Calculated properties

Compound	System	Functional	Remark	Result
Si–C bond cleavage by aqueous HF₂⁻ in the low-k organosilicate cluster model Si(OH)₃-CH₃	2 further explicit waters, etchant at 1 mol/L, associative path	LC-ωPBE-D3(BJ)/SMD//B3LYP-D4	this method missed its lab check	Gibbs energy of the reactant complex relative to the separated reactants (25 °C) 9.4 kJ/mol; Gibbs energy of the first transition state relative to the separated reactants (Si-F forms, 25 °C) 60.5 kJ/mol; Gibbs energy of the intermediate relative to the separated reactants (adduct, 25 °C) 49.3 kJ/mol; Gibbs energy of the second transition state relative to the separated reactants (Si-C breaks and H transfer, 25 °C) 159.9 kJ/mol; Gibbs energy of the product complex relative to the separated reactants (25 °C) -83.1 kJ/mol
H₂PO₄⁻-induced Si–N scission of Si(OSiH₃)₂(NH₂)-NHSiH₃ (SiON cluster model) in water	3 further explicit waters, etchant at 1 mol/L, associative path	ωB97M-V/C-PCM//B3LYP-D4	this method missed its lab check	Gibbs energy of the reactant complex relative to the separated reactants (25 °C) 17.7 kJ/mol; Gibbs energy of the first intermediate relative to the separated reactants (adduct, 25 °C) -8.8 kJ/mol; Gibbs energy of the second transition state relative to the separated reactants (H transfer, 25 °C) 25.1 kJ/mol; Gibbs energy of the second intermediate relative to the separated reactants (adduct, 25 °C) 20.6 kJ/mol; Gibbs energy of the third transition state relative to the separated reactants (Si-N breaks, 25 °C) 37.7 kJ/mol; Gibbs energy of the product complex relative to the separated reactants (25 °C) -45.1 kJ/mol
Si-Si oxidation step for Si in HF/H₂O₂/H2O solution (cluster model: SiH(SiH₃)F-SiH₃)	3 further explicit waters, etchant at 1 mol/L, its parts already together, multistep oxidation	LC-ωPBE-D3(BJ)/SMD//B3LYP-D4	this method missed its lab check; a structure keeps a stray imaginary mode	Gibbs energy of the reactant complex relative to the separated reactants (25 °C) 19.1 kJ/mol
aqueous cleavage of the Si-P bond of SiH2(OH)-PH2 (a cluster model of phosphorus-doped silicon) by F⁻ with NH4⁺	3 further explicit waters, etchant at 1 mol/L, its parts already together, associative path	ωB97M-V/C-PCM//B3LYP-D4	this method missed its lab check	Gibbs energy of the reactant complex relative to the separated reactants (25 °C) 17.6 kJ/mol; Gibbs energy of the first transition state relative to the separated reactants (Si-F forms, 25 °C) 39.3 kJ/mol; Gibbs energy of the first intermediate relative to the separated reactants (adduct, 25 °C) 27.3 kJ/mol; Gibbs energy of the second transition state relative to the separated reactants (Si-P breaks, 25 °C) 35.0 kJ/mol; Gibbs energy of the second intermediate relative to the separated reactants (with the bond broken and a new group on the center, 25 °C) 20.0 kJ/mol; Gibbs energy of the product complex relative to the separated reactants (25 °C) -52.7 kJ/mol
the aqueous cleavage of the Si-H bond of Si(OH)3-H by F⁻ with NH4⁺	3 further explicit waters, etchant at 1 mol/L, its parts already together, associative path	r2SCAN-D4/SMD//B3LYP-D4	this method missed its lab check	Gibbs energy of the reactant complex relative to the separated reactants (25 °C) 4.8 kJ/mol; Gibbs energy of the first transition state relative to the separated reactants (Si-F forms, 25 °C) 31.1 kJ/mol; Gibbs energy of the intermediate relative to the separated reactants (adduct, 25 °C) 24.0 kJ/mol; Gibbs energy of the second transition state relative to the separated reactants (Si-H breaks and H transfer, 25 °C) 55.7 kJ/mol; Gibbs energy of the product complex relative to the separated reactants (25 °C) -77.2 kJ/mol
breaking of the germanium-oxygen (Ge-O) bond of the SiGe model cluster GeH(SiH₃)₂-OH by OH⁻ in water	3 further explicit waters, etchant at 1 mol/L, associative path	ωB97M-V/C-PCM//B3LYP-D4	this method missed its lab check	Gibbs energy of the reactant complex relative to the separated reactants (25 °C) 8.6 kJ/mol; Gibbs energy of the first transition state relative to the separated reactants (Ge-O forms and H transfer, 25 °C) 28.4 kJ/mol; Gibbs energy of the intermediate relative to the separated reactants (adduct, 25 °C) 23.7 kJ/mol; Gibbs energy of the second transition state relative to the separated reactants (Ge-O breaks and H transfer, 25 °C) 33.4 kJ/mol; Gibbs energy of the product complex relative to the separated reactants (25 °C) 9.0 kJ/mol
Ga-O bond scission by aqueous HF₂⁻ in Ga(OH)₂(H₂O)-OSi(OH)₃ (a model cluster for Ga silicate)	3 further explicit waters, etchant at 1 mol/L, a path on which the metal first binds the new group	PBE0-D3(BJ)/SMD//B3LYP-D4	this method missed its lab check; includes the metal's uptake of water; the metal may hold too few waters; forms with a further bridge, which can be much lower, were left out	Gibbs energy of the reactant complex relative to the separated reactants (25 °C) -19.4 kJ/mol; Gibbs energy of the third transition state relative to the separated reactants (H transfer, 25 °C) -17.7 kJ/mol
the aqueous cleavage of the Hf-O bond of Hf(OH)3-OHf(OH)3 (a cluster model of HfO2) by H2O2 (keeping its O-O bond)	3 further explicit waters, etchant at 1 mol/L, a path on which the metal first binds the new group	ωB97M-V/SMD//B3LYP-D4	this method missed its lab check; includes the metal's uptake of water; the metal may hold too few waters; forms with a further bridge, which can be much lower, were left out	Gibbs energy of the reactant complex relative to the separated reactants (25 °C) -86.3 kJ/mol; Gibbs energy of the first transition state relative to the separated reactants (Hf-O forms, 25 °C) -77.8 kJ/mol; Gibbs energy of the first intermediate relative to the separated reactants (with the bond whole and a new group other than water on the metal, 25 °C) -101.9 kJ/mol; Gibbs energy of the second intermediate relative to the separated reactants (with the bond whole and a new group other than water on the metal, 25 °C) -122.2 kJ/mol; Gibbs energy of the third intermediate relative to the separated reactants (with the bond whole and a new group other than water on the metal, 25 °C) -120.7 kJ/mol; Gibbs energy of the fourth transition state relative to the separated reactants (Hf-O breaks, 25 °C) -62.9 kJ/mol
aqueous cleavage of the Si-N bond of SiH(OH)₂-NHSiH₃ (a cluster model of silicon nitride) by the HO₂⁻ anion with its O-O bond intact	3 further explicit waters, etchant at 1 mol/L, associative path	DLPNO-CCSD(T)/CBS//B3LYP-D4 plus ωB97M-V/SMD solvation	this method missed its lab check	Gibbs energy of the reactant complex relative to the separated reactants (25 °C) -9.7 kJ/mol; Gibbs energy of the first transition state relative to the separated reactants (Si-O forms, 25 °C) 20.0 kJ/mol; Gibbs energy of the first intermediate relative to the separated reactants (adduct, 25 °C) 7.4 kJ/mol; Gibbs energy of the second transition state relative to the separated reactants (H transfer, 25 °C) 25.5 kJ/mol; Gibbs energy of the second intermediate relative to the separated reactants (adduct, 25 °C) 16.2 kJ/mol; Gibbs energy of the third transition state relative to the separated reactants (Si-N breaks, 25 °C) 17.2 kJ/mol
aqueous oxidation of the Si-Si bond of Si(OH)3-SiH2CH3 (a cluster model of carbon-doped silicon) by H2O2	3 further explicit waters, etchant at 1 mol/L, multistep oxidation	LC-ωPBE-D3(BJ)/SMD//B3LYP-D4	this method missed its lab check	Gibbs energy of the reactant complex relative to the separated reactants (25 °C) 26.7 kJ/mol; Gibbs energy of the first transition state relative to the separated reactants (Si-O forms and 3 H transfers, 25 °C) 90.2 kJ/mol; Gibbs energy of the intermediate relative to the separated reactants (adduct, 25 °C) 64.6 kJ/mol; Gibbs energy of the second transition state relative to the separated reactants (Si-O forms, Si-Si breaks, O-O breaks and H transfer, 25 °C) 126.5 kJ/mol; Gibbs energy of the product complex relative to the separated reactants (25 °C) -534.7 kJ/mol
the aqueous cleavage of the Si-Si bond of Si(OH)3-SiH(SiH3)2 (a cluster model of silicon) by F⁻	3 further explicit waters, etchant at 1 mol/L, associative path	ωB97M-V/C-PCM//B3LYP-D4	this method missed its lab check	Gibbs energy of the reactant complex relative to the separated reactants (25 °C) 5.4 kJ/mol; Gibbs energy of the first transition state relative to the separated reactants (Si-F forms, 25 °C) 35.0 kJ/mol; Gibbs energy of the first intermediate relative to the separated reactants (adduct, 25 °C) 17.7 kJ/mol; Gibbs energy of the second transition state relative to the separated reactants (Si-Si breaks, 25 °C) 25.3 kJ/mol; Gibbs energy of the second intermediate relative to the separated reactants (with the bond broken and a new group on the center, 25 °C) -9.7 kJ/mol; Gibbs energy of the third transition state relative to the separated reactants (H transfer, 25 °C) 7.2 kJ/mol
silicon nitride wet-etch step in which aqueous HF with H₃PO₄ breaks the Si-N bond of the model cluster Si(NH₂)(OH)₂-NH₂	3 further explicit waters, etchant at 1 mol/L, its parts already together, associative path	r2SCAN-D4/SMD//B3LYP-D4	this method missed its lab check	Gibbs energy of the reactant complex relative to the separated reactants (25 °C) -24.1 kJ/mol; Gibbs energy of the first transition state relative to the separated reactants (Si-O forms, 25 °C) -10.4 kJ/mol; Gibbs energy of the first intermediate relative to the separated reactants (adduct, 25 °C) -83.9 kJ/mol; Gibbs energy of the second transition state relative to the separated reactants (Si-F forms and 2 H transfers, 25 °C) -41.4 kJ/mol; Gibbs energy of the second intermediate relative to the separated reactants (adduct, 25 °C) -105.2 kJ/mol; Gibbs energy of the third transition state relative to the separated reactants (Si-O breaks, 25 °C) -48.7 kJ/mol
aqueous scission of the silicon–oxygen bond in Si(GeH₃)₃-OH (a molecular model for SiGe) by HF in the presence of H₃O⁺	3 further explicit waters, etchant at 1 mol/L, its parts already together, associative path	ωB97M-V/SMD//B3LYP-D4	this method missed its lab check	Gibbs energy of the reactant complex relative to the separated reactants (25 °C) 19.0 kJ/mol; Gibbs energy of the first transition state relative to the separated reactants (Si-F forms and H transfer, 25 °C) 37.1 kJ/mol; Gibbs energy of the intermediate relative to the separated reactants (adduct, 25 °C) 30.2 kJ/mol; Gibbs energy of the product complex relative to the separated reactants (25 °C) 1.0 kJ/mol
combined attack of HF and H₃O⁺ in water that cleaves the Sn–N bond of the oxidized tin nitride surface model SnF₃-NHSn(OH)₃	3 further explicit waters, etchant at 1 mol/L, its parts already together, a path on which the metal first binds the new group	r2SCAN-D4/SMD//B3LYP-D4	this method missed its lab check; includes the metal's uptake of water; the metal may hold too few waters; forms with a further bridge, which can be much lower, were left out	Gibbs energy of the reactant complex relative to the separated reactants (25 °C) -192.4 kJ/mol; Gibbs energy of the first transition state relative to the separated reactants (Sn-F forms and 2 H transfers, 25 °C) -141.7 kJ/mol; Gibbs energy of the intermediate relative to the separated reactants (with the bond whole and a new group other than water on the metal, 25 °C) -220.0 kJ/mol; Gibbs energy of the second transition state relative to the separated reactants (Sn-N breaks and H transfer, 25 °C) -129.6 kJ/mol; Gibbs energy of the product complex relative to the separated reactants (25 °C) -256.4 kJ/mol
the aqueous cleavage of the Si-Ge bond of SiH(GeH3)2-GeH3 (a cluster model of SiGe) by F⁻ with NH4⁺	3 further explicit waters, etchant at 1 mol/L, its parts already together, associative path	LC-ωPBE-D3(BJ)/SMD//B3LYP-D4	this method missed its lab check	Gibbs energy of the reactant complex relative to the separated reactants (25 °C) 28.8 kJ/mol; Gibbs energy of the first intermediate relative to the separated reactants (adduct, 25 °C) 68.5 kJ/mol; Gibbs energy of the second intermediate relative to the separated reactants (with the bond broken and a new group on the center, 25 °C) 105.3 kJ/mol; Gibbs energy of the third transition state relative to the separated reactants (Si-O forms and H transfer, 25 °C) 109.6 kJ/mol; Gibbs energy of the product complex relative to the separated reactants (25 °C) 7.5 kJ/mol
the aqueous cleavage of the Si-O bond of SiF3-OSi(OH)3 (a cluster model of SiO2) by acid hydrolysis with H3O⁺	4 further explicit waters, etchant at 1 mol/L, associative path	LC-ωPBE-D3(BJ)/SMD//B3LYP-D4	this method missed its lab check; probably too high, as the hydronium must stay beside the bond	Gibbs energy of the reactant complex relative to the separated reactants (25 °C) 24.7 kJ/mol; Gibbs energy of the first transition state relative to the separated reactants (Si-O forms, 25 °C) 39.2 kJ/mol; Gibbs energy of the first intermediate relative to the separated reactants (adduct, 25 °C) 28.0 kJ/mol; Gibbs energy of the second intermediate relative to the separated reactants (adduct, 25 °C) 36.1 kJ/mol; Gibbs energy of the third transition state relative to the separated reactants (H transfer, 25 °C) 49.0 kJ/mol; Gibbs energy of the third intermediate relative to the separated reactants (adduct, 25 °C) 48.6 kJ/mol